First-principles data

1. gaseous MnO2F, name: fluorodioxomanganese: ωB97M-V//ωB97X-D3(BJ) (remark: not checked against measurements; the double hybrid and the other functionals disagree; a ground state's spin is unsure; spin-contaminated) ionisation energy (vertical) 11.79 eV
2. Al(CH3)2Cl2* dissociation to Al(CH3)2Cl* + Cl* on the NiAl(110) surface exposing both Al and Ni: optB88-vdW//rev-vdW-DF2 (remark: this method puts whole depositions too far uphill) surface reaction energy ΔE, each adsorbate in its own cell 0.05 eV
3. polar o-phase (Pca21) Hf0.5Zr0.5O2 containing uncompensated O vacancies at a site concentration of 1.56%, biaxially strained (-2%) (111) film, one Hf16Zr16O63 special quasi-random supercell, monodomain state, direction 1 the long axis and direction 3 the polar axis, with P measured from fluorite: r2SCAN+rVV10 (remark: not checked against measurements) piezoelectric modulus e33 -2.18 C/m2, piezoelectric modulus e31 -1.23 C/m2, piezoelectric modulus e32 -1.76 C/m2, piezoelectric modulus e15 -0.16 C/m2, piezoelectric modulus e24 0.71 C/m2
4. monoclinic hafnium dioxide, defect pair of the N interstitial and a Si-for-Hf substitution (N_i–Si_Hf), charge +1, C1 symmetry, local vibrational mode: the 4th highest of 4, mainly a stretch of O-Si: DFT-r2SCAN modal KE fraction (O neighbour, 1.65 Å from defect Si) 0.51, fraction of the mode's kinetic energy localized on the defect's Si atom 0.28, modal KE fraction (O neighbour, 1.62 Å from defect Si) 0.02, modal KE fraction (O neighbour, 1.64 Å from defect Si) 0.02
5. gaseous Rh(iPr-amd)(CO), name: carbonyl(N,N'-diisopropylacetamidinato)rhodium: ωB97X-D3(BJ) length of the shortest bond between central Rh and ligand N 1.996 Å, largest Rh–N separation between centre and ligand 2.088 Å, central atom–ligand distance d(Rh–C) 1.842 Å, C-Rh-N bond angle (min.) 102 deg, maximum C–Rh–N valence angle 166 deg, nitrogen–rhodium–nitrogen angle 64 deg
6. Si(001)-(2×1):H with non-rebonded SB steps, reaction Si3H8(g) + H* → SiH3* + Si2H6(g) (exchange with a surface group; the molecule's Si atom gives one of its own H atoms to the leaving group, and takes the surface's) at a surface Si atom at a step's edge, cell cross-section 4.73 nm² parallel to the surface: r2SCAN+rVV10 (remark: not checked against measurements) adsorption energy before reaction (negative if bound) -0.35 eV, ΔE_rxn from the separated reactants to the separated products -0.08 eV, energy change from separated reactants to products still adsorbed on the surface -0.34 eV, desorption energy of the gas-phase product 0.26 eV
7. amorphous In-Ga-Zn oxide (In:Ga:Zn = 2:1:1), Zn atom (bonded to 4 O at 1.97 to 2.11 Å), defect-free, quenched sample 3: HSE06 on r2SCAN geometries (remark: such values missed their lab check; a learned potential made the glass) QCC C_Q for Zn-67 13.5 MHz
8. single adsorbed Cu atom on Cu(111) surface-alloyed with Ag to 25% of the top layer: RPBE (remark: not checked against measurements; the added element's arrangement is assumed) Ed (hopping, easiest direction) 0.396 eV, barrier for replacement of a surface-layer atom by the adatom (exchange process) 0.875 eV
9. am-InGaZnO4, O atom (bonded to 1 In, 1 Ga and 1 Zn; 1.62 Å from the defect) at interstitial H (charge -1; as a hydroxyl; nearest metals In at 2.6 Å, Zn at 2.6 Å, Ga at 2.7 Å, In at 2.7 Å and In at 2.7 Å): DFT-r2SCAN (remark: such values missed their lab check; a learned potential made the glass; metals trap two of the electrons, and in HSE06 such forms are almost never as stable as charge +1) C_Q(¹⁷O) 4.25 MHz, electric field gradient asymmetry parameter 0.55
10. gas-phase dissociation SiF2(OSiMe3)⁺ (rearranged) → SiF2 + OSiMe3⁺ (rearranged): ωB97M-V//ωB97X-D3(BJ) (remark: not checked against measurements) dissociation energy D_0 3.65 eV
11. cubic TiN (titanium mononitride) (Fm-3m, No. 225), (110)[1-10] shear with a fixed superimposed hydrostatic pressure of 4 GPa, other stresses relaxed to their hydrostatic values, stress and strain in excess of the hydrostatic preload: DFT-r2SCAN effective elastic constant of the slowest sound wave at shear strain γ = 10.5% 128.0 GPa
12. polar orthorhombic (Pca21) Hf0.5Zr0.5O2 with Er on 6.25% of the cation sites and compensating vacancies on 1.56% of the O sites, zero stress, single Hf15Zr15Er2O63 SQS, homogeneous polarization switching via the tetragonal phase: DFT-PBEsol (remark: the same calculation in r2SCAN+rVV10 missed its lab check; real films switch at far lower fields) Ec,int from the path's maximum slope, forward direction 10.3 MV/cm, backward-switching intrinsic Ec, from the steepest gradient of the energy–polarization path 8.6 MV/cm
13. densified amorphous SiO2, reaction Si-O + H2O → Si-OH + H-O of one molecule with one Si-O bond, at one 1.61 Å bond picked as typical, with the attacked Si bonded to 4 O, and the leaving O to 2 Si at an angle of 143° to the bond: transition-state theory on r2SCAN+rVV10 (remark: not checked against measurements; the glass is a bond-switching model; other bonds change too; may be several orders of magnitude too high; no tunnelling or back reaction) log10 of the reaction rate per bond in s⁻¹ at 25 °C, in equilibrium with the gas at 1 bar -22.5
14. lone antimony adatom on suspended monolayer graphene with a subnanometre pore of one missing C6 ring, its 6 rim atoms replaced by nitrogen, where the atom settles on the sheet: r2SCAN+rVV10 Sb Bader charge 1.14 e, Hirshfeld magnetic moment of Sb 0.00 μB, net magnetic moment (spin) 0 μB, minimum Sb–N distance 2.22 Å
15. isolated neutral Na–Y atom pair, lowest electronic state found, classical scattering, repulsive part of the potential, vs. center-of-mass energy: scalar-relativistic CCSD(T) (remark: not checked against measurements) σMT(E = 100 eV) 3.48 Å², σMT(E = 300 eV) 1.90 Å², σMT(E = 1000 eV) 0.942 Å², σMT(E = 3000 eV) 0.429 Å²
16. L10 titanium aluminide, grain-boundary-free, perfectly rough surfaces (p = 0), orientationally averaged: PBEsol + a Boltzmann size-effect model (remark: not checked against measurements; its bulk resistivity comes from a calculation that missed its lab check) electrical resistivity as a 5 nm thin film at 295 K 29.2 micro-ohm cm, electrical resistivity as a 10 nm thin film at 295 K 24.4 micro-ohm cm, electrical resistivity as a 20 nm thin film at 295 K 22.0 micro-ohm cm, electrical resistivity as a 50 nm thin film at 295 K 20.6 micro-ohm cm
17. benzene adsorbed on W(110), with half a layer of O in threefold hollows (2×1), undissociated, 0.88 molecules/nm²: r2SCAN+rVV10 total Bader charge summed over the adsorbate atoms, net of nuclear charge 0.07 e, Φ(with adsorbate) − Φ(without adsorbate) -0.44 eV
18. reaction Ir(EtCp)(CO)2* + H* → Ir(CO)2* + EtCpH* on Ir(111), EtCpH: 1-ethylcyclopentadiene: r2SCAN+rVV10//rev-vdW-DF2 (remark: the same calculation in rev-vdW-DF2 missed its lab check; the saddle is only one stage's, and another may be higher; DFT didn't follow the whole path) activation energy relative to the separately adsorbed reactants 1.54 eV
19. a-InGaZnO (In:Ga:Zn = 1:3:6), Zn atom (bonded to 4 O; 3.28 Å from the defect) at interstitial H (charge -1; as H on metal; nearest metals Ga at 1.6 Å, Zn at 2.0 Å, Zn at 2.1 Å, Zn at 3.2 Å and Zn at 3.3 Å): LAK on r2SCAN geometries (remark: such values missed their lab check; a learned potential made the glass; usually not the lowest form at this charge) QCC C_Q for Zn-67 19.1 MHz
20. amorphous indium-zinc oxide (1:2 In:Zn), O atom (neighbours Zn at 1.94 Å (which has 4 O), Zn at 1.97 Å (4 O), Zn at 2.07 Å (4 O), In at 2.14 Å (6 O)), quenched sample no. 2, free of defects: r2SCAN ΔSCF (remark: not checked against measurements; a learned potential made the glass) O 1s XPS binding energy shift vs. the mean over O atoms in the defect-free film 0.46 eV
21. gas-phase dissociative ionization e⁻ + SnH2Me2 → SnHMe2 + H⁺ + 2 e⁻: B2GP-PLYP-D3(BJ)//ωB97X-D3(BJ) (remark: not checked against measurements) thermodynamic energy threshold E_thr at 0 K 16.74 eV
22. a-InGaZnO (In:Ga:Zn = 4:2:3), Zn atom (bonded to 4 O; 3.22 Å from the defect) at an O vacancy holding two H (charge 0; as two H on metals; the missing O was bonded to 2 In and 2 Ga; nearest metals Ga at 1.7 Å, Ga at 2.2 Å, In at 2.4 Å, In at 2.4 Å and Zn at 3.6 Å): LAK on r2SCAN geometries (remark: such values missed their lab check; a learned potential made the glass) QCC C_Q for Zn-67 23.8 MHz
23. interstitial H at the asymmetric 70° grain boundary (10 -6 -4 1)/(8 -6 -2 -9) in hcp Ru, site ranked 80 of 112 from the most stable by a learned potential, 0.99 solute atoms per nm²: LAK + Landauer transport (remark: the same calculation in r2SCAN missed its lab check on pure metals' clean boundaries) change in specific resistance relative to the clean grain boundary 0.095 fΩ m², area-normalized resistance 0.860 fΩ m², mean electron reflection probability for incidence from the (10 -6 -4 1) grain 54.9 %, mean electron reflection probability for incidence from the (8 -6 -2 -9) grain 60.3 %, Landauer conductance per unit area 0.6697 ×10¹⁵ S/m²
24. gaseous c-C4F8O⁻, doublet, much stretched, anion of: octafluorotetrahydrofuran: ωB97X-D3(BJ) minimum C-F distance 1.346 Å, minimum C-O distance 1.379 Å, shortest C-C distance 1.463 Å